## GaAs [F-43m], Fe on Ga's site at the Ga core of the perfect 60° dislocation, Burgers vector 1/2⟨110⟩, line along ⟨110⟩, glide plane (111), core structure: glide set, with a 5/7 ring and a single period, one defect per 16.0 Å of line
HSE06 on r2SCAN geometries results
remark: the same calculation in r2SCAN missed its lab check in Si; includes the potential of a charged line, which depends on the cell
binding energy to the dislocation in charge state -1 (positive = attractive): 0.53 eV

## hexagonal SiC [P63mc, no. 186], Cu substituting for Si at the 90° Si-core basal Shockley partial, 4H polytype, Burgers vector 1/3⟨1-100⟩, line along ⟨11-20⟩, glide plane (0001), core structure: glide set, with the single-period reconstruction, one defect per 12.3 Å of line
HSE06 on r2SCAN geometries results
remark: the same calculation in r2SCAN missed its lab check in Si
binding energy to the dislocation (positive = attractive) at a Fermi level 0.76 eV above the VBM: 3.60 eV
binding energy to the dislocation (positive = attractive) at a Fermi level 2.61 eV above the VBM: 2.19 eV

## cubic Si [Fd-3m, no. 227], interstitial sulfur atom at a 90° Shockley partial dislocation, Burgers vector 1/6⟨112⟩, line along ⟨110⟩, glide plane (111), core structure: glide set, with the single-period reconstruction, one defect per 15.4 Å of line
r²SCAN results
remark: this method missed its lab check
binding energy to the dislocation in charge state 0 (positive = attractive): 1.67 eV